DFT results

1. orthorhombic Cd₂Zn₂S₃Se in Pmm2, neutral vacancy on the S sublattice (V_{S}) (next to 2 Cd and 2 Zn), supercell size: 32 atoms: HSE06@PBE theoretical widest gap near the Fermi level 2.420 eV, theoretical gap between filled and empty levels 2.420 eV
2. monoclinic ScNbP₂Br₂ in Pm, two-dimensional structure, 3L: PBE+D3(BJ) mean distance to the nearest neighbour 2.511 Å, height between the outermost atoms 14.72 Å, mean spacing of the layers 5.799 Å
3. Ti2AlC MAX phase in P63/mmc, (10-10) surface, 5.3 Å film: GGA-PBEsol work function 3.92 eV
4. tetragonal CoRu in P4/mmm, (110) facet, 10.8 Å thin film: GGA-PBE (remark: doubtful: it includes the strain energy of another functional's geometry) surface energy 2.93 J/m²
5. cubic Cu₃Ni in Pm3̄m: EAM (force field) volume 11.6 Å³ per atom
6. Au₃Ag₂, (001) surface slab, slab thickness ca. 7 Å, Miller indices {110} in the underlying cubic lattice, Zn substitution at the outermost Ag positions: GGA-PBE density of states within about 0.2 eV of the Fermi level 0.426 states/eV per atom
7. orthorhombic Ru₂Ir in Immm, (100) facet, 6.8 Å thin film: r²SCAN surface energy 3.14 J/m²
8. tetragonal GaScP₂ in P4/mmm: GGA-PBE lattice constant a 3.691 Å, lattice constant c 5.424 Å, density 3.969 g/cm³, mean distance to the nearest neighbour 2.610 Å, mean distance from P to its 6 nearest neighbours 2.644 Å
9. orthorhombic Ta₂O₅ (tantala) in Cmmm, (010) facet, 6.6 Å thin film: WC electron affinity 3.83 eV; vs expt.: Ta2O5 (phase not stated): electron affinity = 3.3 eV
10. orthorhombic TiZr₂NbO₈ in Pmmm: MACE-MPA-0 (machine-learned potential) bulk modulus 206 GPa
11. α-magnesium antimonide, neutral Mg self-interstitial (Mgᵢ), biaxially strained by -1.5% in the (0001) plane, supercell of 45 atoms, magnesium-rich: PET-OMAD-S (machine-learned potential) formation energy 0.41 eV
12. trigonal In₄TeSeS₂ in P3m1, neutral vacancy on the Se sublattice (V_{Se}), 32-atom cell, chemical potentials of the pure elements: MACE-MPA-0+D3(BJ) (machine-learned potential) formation energy 2.36 eV
13. orthorhombic ZrRuSi₂ in Pmc2₁: PET-OMat-S (machine-learned potential) formation energy -0.55 eV per atom
14. trigonal PdTeSe in P3m1, (112̄0) facet, 9.8 Å thin film: GGA-PBEsol work function 4.64 eV
15. SiS2, (110) film, about 14 Å thick: HSE electron affinity 3.98 eV
16. rhombohedral Al₅N₂P₂As in R3m, neutral interstitial Cu atom (Cuᵢ), 30-atom cell, chemical potentials of the pure elements: PET-OMat-S (machine-learned potential) formation energy 0.84 eV